First-principles data

[rev-vdW-DF2] SiO₂(101) (α-cristobalite, 4.9 single silanols/nm²), band of the antisymmetric N-C stretch of CH2 bonded to C and N (mixed with the rock of CH3 bonded to C; 3 modes per cell) at the reacting site after the step O-H* + Hf(NEt2)4 → O-Hf(NEt2)3* + HNEt2, 1.6 nm² cell (remark: such values missed their lab check in r2SCAN+rVV10; the product may have lower forms): intensity-weighted mean harmonic frequency = 1121 cm⁻¹